Calculated properties

We ran r²SCAN on LaY2Mg2 in Cmcm and found that its average volume per atom is 30.3 A^3/atom.
We ran r²SCAN on PdSi2 in Cmce and found that its ε<sub>2</sub>^inter(3 eV) is 22 and its ε<sub>2</sub>^inter(5 eV) is 9.8.
When Rh5Ir4Zn in P4/mmm is calculated with r²SCAN, the ΔH<sub>f</sub> is -0.08 eV/atom.
When Na<sub>2</sub>CrH<sub>5</sub> in Pnma, #62 is calculated with r2SCAN shifted to the HSE06 gap, the direct absorption onset at α = 1 μm⁻¹ is 4.86 eV, the theoretical offset of the absorption onset above the band gap is 0.12 eV, the direct absorption onset at α = 10 μm⁻¹ is 5.17 eV, the direct contribution to the absorption coefficient at 589 nm is 0.00 per μm and the η<sub>max</sub> of an ideal 0.5 μm thick solar cell (direct transitions only) is 0.0 %.
When Li<sub>2</sub>Ba<sub>3</sub>PaO<sub>6</sub> in P-3m1, #164 is calculated with r²SCAN, the real permittivity ε′ at 633 nm is 3.2 and the imaginary part of the dielectric function at 633 nm is 0.18.
We ran r²SCAN on Ag2PbMgF6 in P21/c and found that its mean Bader atomic volume of silver is 18.9 Å3, its mean Bader atomic volume of lead is 20.3 Å3, its mean Bader atomic volume of magnesium is 4.5 Å3 and its mean Bader atomic volume of fluorine is 13.7 Å3.
We ran r²SCAN on BaPtAgSn<sub>2</sub> in P4/nmm, #129 (remark: metallic, and in good metals electrons carry most of the heat) and found that its B/G is 2.54, its longitudinal elastic wave velocity (v<sub>l</sub>) is 3.54 km s⁻¹, its shear wave velocity is 1.80 km s⁻¹, its mean acoustic wave velocity is 2.01 km s⁻¹, its Debye characteristic temperature is 204 K and its minimum lattice thermal conductivity is 0.46 W m⁻¹ K⁻¹.
We ran r²SCAN on FePd<sub>3</sub>Au in C2/c, #15 and found that its mean Bader atomic volume of iron is 10.9 Å3, its mean Bader atomic volume of palladium is 15.5 Å3 and its mean Bader atomic volume of gold is 17.6 Å3.
We ran r2SCAN+U on Li4FeW3O12 in P2 and found that its fully spin-polarised energy range at the top of the valence band is 0.97 eV and its energy of the other spin channel's band edge above the conduction band minimum is 0.06 eV.
When Ca(NH<sub>3</sub>)<sub>2</sub>Br<sub>2</sub> in C2/m, #12 is calculated with r2SCAN+rVV10, the average electron effective mass is 0.42 m_0.
When Hf2Co in C2/m is calculated with r²SCAN, the ε<sub>2</sub>^inter(3 eV) is 18 and the ε<sub>2</sub>^inter(5 eV) is 8.5.
We ran r2SCAN+U on Tl<sub>3</sub>Mn<sub>2</sub>SnF<sub>9</sub> in P-3m1, #164 and found that its electron effective mass for density of states calculations is 1.5 m_0, its electron effective density of states (Nc) at 300 K is 4.5e+19 per cm³, its CB1–CB2 separation within the CBM spin channel is 0.19 eV, its hole effective mass is 3.8 m_0, its m*<sub>DOS</sub>,h is 5.0 m_0 and its effective valence band density of states (300 K) is 2.8e+20 per cm³.